{"compound": "pristine NiAl(110)", "system": "S atom (bonded to C, and to Al and Ni of the surface) of intact adsorbed COS, 1.08 nm⁻² coverage", "method": "r²SCAN ΔSCF on r²SCAN+rVV10 geometries", "remark": "not checked against measurements; at best metastable, as a reacted form is lower", "core-level S 2p3/2 binding-energy shift (relative to S bonded to C in gaseous COS, after adding the adsorbate-free surface's work function) [eV]": -3.95, "initial-state part of the S 2p3/2 shift (relative to S bonded to C in gaseous COS, after adding the adsorbate-free surface's work function) [eV]": 0.01, "final-state (screening) part of the S 2p3/2 shift (relative to S bonded to C in gaseous COS, after adding the adsorbate-free surface's work function) [eV]": -3.96}
{"compound": "(111)-oriented CoSi2 with a bare surface ending in the atomic planes Si, Co, Si", "system": "S atom (in F3S; bonded to 3 F, and to Co of the surface) of reacted SF6 (split into F3S (on Co) and 3 × F (on Si)), 0.91 nm⁻² coverage", "method": "RPBE ΔSCF on r²SCAN+rVV10 geometries", "remark": "not checked against measurements; other products may be lower", "core-level S 2p3/2 binding-energy shift (relative to S bonded to 6 F in gaseous SF6, after adding the adsorbate-free surface's work function) [eV]": -7.18}
{"compound": "Ru(0001), with a quarter layer of O in hcp hollows (2×2)", "system": "S atom (in C6H5S; bonded to C, and to 2 Ru of the surface) of reacted PhSH (split into C6H5S (on O and Ru) and H (on Ru)), coverage 0.99 per nm²", "method": "r²SCAN ΔSCF on r²SCAN+rVV10 geometries", "remark": "not checked against measurements; other products may be lower", "core-level S 2p3/2 binding-energy shift (relative to S bonded to H and C in gaseous PhSH, after adding the adsorbate-free surface's work function) [eV]": -2.05, "initial-state part of the S 2p3/2 shift (relative to S bonded to H and C in gaseous PhSH, after adding the adsorbate-free surface's work function) [eV]": 1.31, "final-state (screening) part of the S 2p3/2 shift (relative to S bonded to H and C in gaseous PhSH, after adding the adsorbate-free surface's work function) [eV]": -3.36}
{"compound": "pristine AlN(10-10)", "system": "S atom (bonded to H and C, and to Al of the surface) of intact adsorbed EtSH, 1.08 nm⁻² coverage", "method": "PBEsol ΔSCF on r²SCAN+rVV10 geometries", "remark": "not checked against measurements; at best metastable, as a reacted form is lower", "core-level S 2p3/2 binding-energy shift (relative to S bonded to H and C in gaseous EtSH) [eV]": 0.12}
{"compound": "hydroxylated cubic bixbyite Y2O3(111) (3.1 bridging OH/nm²)", "system": "S atom (in C2H5S; bonded to C, and to 3 Y of the surface) of the adsorbed product of the step OH* + EtSH → SEt* + H2O, 0.52 nm⁻² coverage", "method": "HSE06 ΔSCF on r²SCAN+rVV10 geometries", "remark": "not checked against measurements; the product may have lower forms", "core-level S 2p3/2 binding-energy shift (relative to S bonded to H and C in gaseous EtSH) [eV]": -3.48}
{"compound": "bare Al(111) surface", "system": "S atom (bonded to H and C, and to Al of the surface) of intact adsorbed EtSH, 0.91 nm⁻² coverage", "method": "PBEsol ΔSCF on r²SCAN+rVV10 geometries", "remark": "not checked against measurements", "core-level S 2p3/2 binding-energy shift (relative to S bonded to H and C in gaseous EtSH, after adding the adsorbate-free surface's work function) [eV]": -1.28}
{"compound": "amorphous InGaZnO4 with 6.9 OH per nm²", "system": "S atom (in SH; bonded to H, and to Zn of the surface; accepting 2 H bonds from O, donating an H bond to O) of reacted H2S (split into SH (on Zn) and H (on O)), coverage 0.86 per nm²", "method": "HSE06 ΔSCF on r²SCAN+rVV10 geometries", "remark": "not checked against measurements; one small patch, and a learned potential made the glass; the surface is metastable, as it has a lower form; other products may be lower", "core-level S 2p3/2 binding-energy shift (relative to S bonded to 2 H in gaseous H2S) [eV]": -3.62}
{"compound": "bare RuAl(110)", "system": "S atom (bonded to C, and to Ru and Al of the surface) of intact adsorbed COS, coverage 1.00 per nm²", "method": "r²SCAN ΔSCF on r²SCAN+rVV10 geometries", "remark": "not checked against measurements; at best metastable, as a reacted form is lower", "core-level S 2p3/2 binding-energy shift (relative to S bonded to C in gaseous COS, after adding the adsorbate-free surface's work function) [eV]": -4.27, "initial-state part of the S 2p3/2 shift (relative to S bonded to C in gaseous COS, after adding the adsorbate-free surface's work function) [eV]": -0.06, "final-state (screening) part of the S 2p3/2 shift (relative to S bonded to C in gaseous COS, after adding the adsorbate-free surface's work function) [eV]": -4.21}
{"compound": "(110) surface of molybdenum with a 2×1 superstructure of oxygen in threefold hollows at half-monolayer coverage", "system": "S atom (bonded to 3 O and C) of intact adsorbed MeSO3H, 0.89 nm⁻² coverage", "method": "PBEsol ΔSCF on r²SCAN+rVV10 geometries", "remark": "not checked against measurements; at best metastable, as a reacted form is lower", "core-level S 2p3/2 binding-energy shift (relative to S bonded to 3 O and C in gaseous MeSO3H, after adding the adsorbate-free surface's work function) [eV]": -1.17}
{"compound": "clean NiSi(010) surface (indexed in Pnma with b as the shortest axis)", "system": "S atom (bonded to 2 Si and Ni of the surface) of adsorbed atomic S, 0.89 nm⁻² coverage", "method": "PBEsol ΔSCF on r²SCAN+rVV10 geometries", "remark": "not checked against measurements; the thin slab distorts; the surface is metastable, as it has a lower form; a bond of the surface opens", "core-level S 2p3/2 binding-energy shift (relative to S bonded to 2 H in gaseous H2S, after adding the adsorbate-free surface's work function) [eV]": -3.57}
{"compound": "bare Rh(111) surface", "system": "S atom (in OS; bonded to O, and to 3 Rh of the surface) of reacted SOCl2 (split into OS (on Rh) and 2 × Cl (on Rh)), 1.01 nm⁻² coverage", "method": "r²SCAN ΔSCF on r²SCAN+rVV10 geometries", "remark": "not checked against measurements; other products may be lower", "core-level S 2p3/2 binding-energy shift (relative to S bonded to O and 2 Cl in gaseous SOCl2, after adding the adsorbate-free surface's work function) [eV]": -5.33, "initial-state part of the S 2p3/2 shift (relative to S bonded to O and 2 Cl in gaseous SOCl2, after adding the adsorbate-free surface's work function) [eV]": -1.61, "final-state (screening) part of the S 2p3/2 shift (relative to S bonded to O and 2 Cl in gaseous SOCl2, after adding the adsorbate-free surface's work function) [eV]": -3.72}
{"compound": "hydroxylated hexagonal La2O3(0001), with 10.0 OH per nm²", "system": "S atom (in C2H5S; bonded to C, and to La of the surface; accepting 4 H bonds from O) of reacted EtSH (split into C2H5S (on La) and H (on O)), coverage 0.83 per nm²", "method": "r²SCAN ΔSCF on r²SCAN+rVV10 geometries", "remark": "not checked against measurements; one of several forms of this termination; the surface is metastable, as it has a lower form; other products may be lower; a little less sure, as it converged slowly", "core-level S 2p3/2 binding-energy shift (relative to S bonded to H and C in gaseous EtSH) [eV]": -4.33, "final-state (screening) part of the S 2p3/2 shift (relative to S bonded to H and C in gaseous EtSH) [eV]": -1.92}
{"compound": "bare alpha-Al2O3 (0001)", "system": "S atom (bonded to 2 C) of intact adsorbed thiophene, 0.73 nm⁻² coverage", "method": "r²SCAN ΔSCF on r²SCAN+rVV10 geometries", "remark": "not checked against measurements", "core-level S 2p3/2 binding-energy shift (relative to S bonded to 2 C in gaseous thiophene) [eV]": 0.12, "initial-state part of the S 2p3/2 shift (relative to S bonded to 2 C in gaseous thiophene) [eV]": 1.07, "final-state (screening) part of the S 2p3/2 shift (relative to S bonded to 2 C in gaseous thiophene) [eV]": -0.95}
{"compound": "bare, unpassivated (001) surface of the monoclinic polymorph of HfO2", "system": "S atom (in SH; bonded to H, and to Hf of the surface; accepting an H bond from O) of reacted H2S (split into SH (on Hf) and H (on O)), 0.95 nm⁻² coverage", "method": "r²SCAN ΔSCF on r²SCAN+rVV10 geometries", "remark": "not checked against measurements; the surface is metastable, as it has a lower form; other products may be lower", "core-level S 2p3/2 binding-energy shift (relative to S bonded to 2 H in gaseous H2S) [eV]": -2.49, "initial-state part of the S 2p3/2 shift (relative to S bonded to 2 H in gaseous H2S) [eV]": -0.19, "final-state (screening) part of the S 2p3/2 shift (relative to S bonded to 2 H in gaseous H2S) [eV]": -2.30}
{"compound": "H-terminated Si(100)-(2×1) (one H per dimer atom)", "system": "S atom (in ClOS; bonded to O and Cl) of reacted SOCl2 (split into ClOS (on Si) and Cl (on Si)), 0.85 nm⁻² coverage", "method": "r²SCAN ΔSCF on r²SCAN+rVV10 geometries", "remark": "not checked against measurements; other products may be lower; less sure, as electrons probably drifted into a level that the hole pulls down", "core-level S 2p3/2 binding-energy shift (relative to S bonded to O and 2 Cl in gaseous SOCl2) [eV]": -5.06, "final-state (screening) part of the S 2p3/2 shift (relative to S bonded to O and 2 Cl in gaseous SOCl2) [eV]": -2.15}
{"compound": "pristine β-Si3N4(0001)", "system": "S atom (in C2H5S; bonded to C, and to N and Si of the surface) of reacted EtSH (split into C2H5S (on N and Si) and H (on Si)), 0.67 nm⁻² coverage", "method": "HSE06 ΔSCF on r²SCAN+rVV10 geometries", "remark": "not checked against measurements; the surface is metastable, as it has a lower form; other products may be lower", "core-level S 2p3/2 binding-energy shift (relative to S bonded to H and C in gaseous EtSH) [eV]": 1.44}
{"compound": "bare Ir(111)", "system": "S atom (bonded to C) of intact adsorbed COS, coverage 0.98 per nm²", "method": "PBEsol ΔSCF on r²SCAN+rVV10 geometries", "remark": "not checked against measurements; at best metastable, as a reacted form is lower", "core-level S 2p3/2 binding-energy shift (relative to S bonded to C in gaseous COS, after adding the adsorbate-free surface's work function) [eV]": -3.06}
{"compound": "bare Co(0001) surface", "system": "S atom (bonded to H and C, and to 2 Co of the surface) of intact adsorbed EtSH, 1.19 nm⁻² coverage", "method": "RPBE ΔSCF on r²SCAN+rVV10 geometries", "remark": "not checked against measurements; at best metastable, as a reacted form is lower", "core-level S 2p3/2 binding-energy shift (relative to S bonded to H and C in gaseous EtSH, after adding the adsorbate-free surface's work function) [eV]": -0.56}
{"compound": "SiO2 (amorphous, 4.1 surface OH per nm²)", "system": "S atom (bonded to O and Si of the surface) of adsorbed atomic S, 0.69 nm⁻² coverage", "method": "PBEsol ΔSCF on r²SCAN+rVV10 geometries", "remark": "not checked against measurements; one small patch, and a learned potential made the glass; the surface is metastable, as it has a lower form; a bond of the surface opens", "core-level S 2p3/2 binding-energy shift (relative to S bonded to 2 H in gaseous H2S) [eV]": -0.41}
{"compound": "hydroxylated bixbyite In2O3(111), with 3.4 bridging OH per nm²", "system": "S atom (in C2H5S; bonded to C, and to 2 In of the surface) of the adsorbed product of the step OH* + EtSH → SEt* + H2O, coverage 0.56 per nm²", "method": "HSE06 ΔSCF on r²SCAN+rVV10 geometries", "remark": "not checked against measurements; the product may have lower forms", "core-level S 2p3/2 binding-energy shift (relative to S bonded to H and C in gaseous EtSH) [eV]": -3.05}
{"compound": "bare Cu(111) surface", "system": "S atom (bonded to 2 C, and to Cu of the surface) of intact adsorbed thiophene, 1.14 nm⁻² coverage", "method": "RPBE ΔSCF on r²SCAN+rVV10 geometries", "remark": "not checked against measurements", "core-level S 2p3/2 binding-energy shift (relative to S bonded to 2 C in gaseous thiophene, after adding the adsorbate-free surface's work function) [eV]": -0.96}
{"compound": "pristine TiN(100)", "system": "S atom (bonded to H and C, and to Ti of the surface) of intact adsorbed EtSH, 0.86 nm⁻² coverage", "method": "r²SCAN ΔSCF on r²SCAN+rVV10 geometries", "remark": "not checked against measurements", "core-level S 2p3/2 binding-energy shift (relative to S bonded to H and C in gaseous EtSH, after adding the adsorbate-free surface's work function) [eV]": -2.12, "initial-state part of the S 2p3/2 shift (relative to S bonded to H and C in gaseous EtSH, after adding the adsorbate-free surface's work function) [eV]": 0.95, "final-state (screening) part of the S 2p3/2 shift (relative to S bonded to H and C in gaseous EtSH, after adding the adsorbate-free surface's work function) [eV]": -3.07}